| Formula | System | Functional | Remark | Result |
|---|---|---|---|---|
| amorphous ternary oxide containing indium and gallium in a mole ratio of 2 to 1 | In atom (neighbours O at 2.07, 2.09, 2.16, 2.23, 2.37 and 2.55 Å; nearest metal Ga at 3.20 Å; 3.06 Å from the defect) at interstitial H (charge +1; as a hydroxyl; nearest metals In at 2.5 Å, In at 2.5 Å, In at 2.8 Å, In at 3.0 Å and In at 3.1 Å) | HSE06 on r2SCAN geometries | such values missed their lab check, which had only other elements; a learned potential made the glass; the sign means little, as η is near 1 | quadrupole coupling C_Q of ¹¹⁵In 315 MHz; field-gradient asymmetry η 0.90 |
| amorphous In-Ga-Zn oxide (In:Ga:Zn = 4:1:1) | In atom (bonded to 5 O and 1 H; to 6 O without the defect; 1.93 Å from the defect) at an O vacancy holding two H (charge 0; as two H on metals; the missing O was bonded to 3 In and 1 Zn; nearest metals In at 2.2 Å, Zn at 2.2 Å, In at 2.3 Å, In at 2.5 Å and Ga at 3.2 Å) | HSE06 on r2SCAN geometries | such values missed their lab check, which had only other elements; a learned potential made the glass | quadrupole coupling C_Q of ¹¹⁵In 72 MHz |
| amorphous InGaZnO_x (In/Ga/Zn molar ratio 3/1/1) | In atom (with a share of the trapped electrons; neighbours O at 2.11, 2.16, 2.16 and 2.20 Å; nearest metal Zn at 2.58 Å; 2.67 Å from the defect) at interstitial H (charge -1; as a hydroxyl; nearest metals Ga at 2.5 Å, In at 2.6 Å, In at 2.7 Å, Zn at 2.8 Å and In at 2.8 Å) | r2SCAN meta-GGA | such values missed their lab check, which had only other elements; a learned potential made the glass; it may ionize in a larger cell; metals trap two of the electrons, and in HSE06 such forms are almost never as stable as charge +1; the sign means little, as η is near 1 | quadrupole coupling C_Q of ¹¹⁵In 159 MHz; field-gradient asymmetry η 0.90 |
| amorphous ternary oxide containing indium and gallium in a mole ratio of 1 to 2 | In atom (bonded to 6 O; to 5 O without the defect; 3.36 Å from the defect) at interstitial H (charge -1; as H on metal; nearest metals Ga at 1.5 Å, Ga at 2.8 Å, Ga at 3.0 Å, Ga at 3.3 Å and In at 3.4 Å) | LAK on r2SCAN geometries | such values missed their lab check, which had only other elements; a learned potential made the glass; usually not the lowest form at this charge | quadrupole coupling C_Q of ¹¹⁵In -177 MHz |
| amorphous ternary oxide containing indium and gallium in a mole ratio of 1 to 5 | In atom (bonded to 6 O; to 5 O without the defect; 3.66 Å from the defect) at an O vacancy (charge +2; the missing O was bonded to 3 Ga; nearest metals Ga at 1.8 Å, Ga at 1.9 Å, Ga at 3.3 Å, Ga at 3.5 Å and Ga at 3.6 Å) | r2SCAN meta-GGA | such values missed their lab check, which had only other elements; a learned potential made the glass; includes a lasting rearrangement of the glass | quadrupole coupling C_Q of ¹¹⁵In 160 MHz; field-gradient asymmetry η 0.64 |
| amorphous In-Ga-Zn oxide (In:Ga:Zn = 2:3:1) | In atom (bonded to 6 O; 3.68 Å from the defect) at interstitial H (charge -1; as H on metal; nearest metals Ga at 1.9 Å, Ga at 2.0 Å, In at 2.0 Å, Zn at 2.6 Å and In at 3.3 Å) | LAK on r2SCAN geometries | such values missed their lab check, which had only other elements; a learned potential made the glass; usually not the lowest form at this charge | quadrupole coupling C_Q of ¹¹⁵In 102 MHz |
| amorphous ternary oxide containing indium and zinc in a mole ratio of 5 to 1 | In atom (bonded to 5 O; 2.69 Å from the defect) at an O vacancy holding two H (charge +2; as one H on metal and a hydroxyl; the missing O was bonded to 3 In; nearest metals In at 1.9 Å, In at 2.2 Å, In at 2.7 Å, In at 3.1 Å and In at 3.3 Å) | LAK on r2SCAN geometries | such values missed their lab check, which had only other elements; a learned potential made the glass | quadrupole coupling C_Q of ¹¹⁵In 189 MHz |
| amorphous InGaZnO_x (In/Ga/Zn molar ratio 3/2/1) | In atom (bonded to 6 O at 2.12 to 2.23 Å), defect-free, quenched sample 4 | r2SCAN meta-GGA | such values missed their lab check, which had only other elements; a learned potential made the glass | quadrupole coupling C_Q of ¹¹⁵In 153 MHz; field-gradient asymmetry η 0.30 |
| amorphous In-Zn oxide (In:Zn = 1:2) | In atom (bonded to 6 O; 3.61 Å from the defect) at an O vacancy (charge +2; the missing O was bonded to 1 In and 3 Zn; nearest metals Zn at 1.6 Å, Zn at 2.2 Å, Zn at 2.2 Å, In at 3.2 Å and In at 3.3 Å) | HSE06 on r2SCAN geometries | such values missed their lab check, which had only other elements; a learned potential made the glass; includes a lasting rearrangement of the glass | quadrupole coupling C_Q of ¹¹⁵In -125 MHz |
| amorphous ternary oxide containing indium and zinc in a mole ratio of 2 to 1 | In atom (bonded to 5 O; to 6 O without the defect; 2.41 Å from the defect) at an O vacancy (charge +2; the missing O was bonded to 4 In; nearest metals In at 2.3 Å, In at 2.4 Å, In at 2.5 Å, In at 2.8 Å and Zn at 3.4 Å) | r2SCAN meta-GGA | such values missed their lab check, which had only other elements; a learned potential made the glass; the sign means little, as η is near 1 | quadrupole coupling C_Q of ¹¹⁵In 182 MHz; field-gradient asymmetry η 0.93 |
| In2O3 in the amorphous state | In atom (bonded to 6 O at 2.09 to 2.37 Å), defect-free, quenched sample 5 | r2SCAN meta-GGA | such values missed their lab check, which had only other elements; a learned potential made the glass | quadrupole coupling C_Q of ¹¹⁵In 178 MHz; field-gradient asymmetry η 0.43 |
| amorphous InGaZnO_x (In/Ga/Zn molar ratio 5/1/3) | In atom (bonded to 5 O at 2.02 to 2.34 Å), defect-free, quenched sample 5 | HSE06 on r2SCAN geometries | such values missed their lab check, which had only other elements; a learned potential made the glass | quadrupole coupling C_Q of ¹¹⁵In -355 MHz |